r²SCAN run on Ta3Se4 (P6_3/m, No. 176) finished: atomic volume = 21.7 A^3/atom
r²SCAN run on InSc2S4 (C2/m, No. 12) finished: magnetization M = 0.00 μB per atom